Calculated properties

crystal & case & functional & remark & result \\
\hline
Ge(110), with one H on each top Ge atom, after replacing 0.7 H per nm² by Cl & reaction H(surface) + 1/2 Cl2(g) → Cl(surface) + 1/2 H2(g), 1.36 nm² cell & rev-vdW-DF2//r2SCAN+rVV10 & r2SCAN+rVV10 missed its lab check on metals & mean reaction energy (from zero up to this coverage) -1.63 eV \\
niobium (110) surface, bare before adsorption, with 19.6 × 10¹⁴ O atoms/cm² adsorbed & reaction 1/2 O2(g) → O(surface), simulation cell with a 0.92 nm² cross-section parallel to the surface & rev-vdW-DF2//r2SCAN+rVV10 & r2SCAN+rVV10 missed its lab check; a rebuilt layer, which a real surface needn't reach & mean reaction energy (from zero up to this coverage) -4.59 eV; mean reaction energy (from 13.0 per nm² up to this coverage) -4.65 eV \\
initially bare ZrN(100), after replacing 9.5 N per nm² by 2 O each & reaction N(surface) + O2(g) → 2 O(surface) + 1/2 N2(g), simulation cell with a 0.84 nm² cross-section parallel to the surface & rev-vdW-DF2//r2SCAN+rVV10 & not checked against measurements; a rebuilt layer, which a real surface needn't reach; the slab may be too thin & mean reaction energy (from zero up to this coverage) -6.74 eV \\
originally adsorbate-free Si(111) in the (2×2) adatom/rest-atom reconstruction, with 3.9 I nm⁻² added by adsorption & reaction HI(g) → I(surface) + 1/2 H2(g), simulation cell with a 1.53 nm² cross-section parallel to the surface & RPBE//r2SCAN+rVV10 & r2SCAN+rVV10 missed its lab check on metals; a rebuilt layer, which a real surface needn't reach & mean reaction energy (from zero up to this coverage) -1.55 eV \\